Calculated properties

Formula & System & Theory & Remark & Fluorine binding energy with respect to interstitial F 7.0 Å into amorphous InGaZnO$_{4}$ (positive = bound), Fermi level at the valence-band maximum of amorphous InGaZnO$_{4}$ [eV] & Energy to release F to an interstitial site 7.0 Å into amorphous InGaZnO$_{4}$, Fermi level at mid-gap of amorphous InGaZnO$_{4}$ [eV] & Binding energy relative to interstitial F 7.0 Å into amorphous InGaZnO$_{4}$, bound positive, Fermi level at the amorphous InGaZnO$_{4}$ conduction band edge [eV] \\
\hline
C_O+F near the a-SiO$_{2}$/a-InGaZnO$_{4}$ interface (model 2) & 6.6 Å from interface 1 on the amorphous InGaZnO$_{4}$ side & DFT-r2SCAN & one site in one model; includes a wider rearrangement of the stack; an unsure charge correction; not checked against measurements & 0.25 & 0.25 & 0.36 \\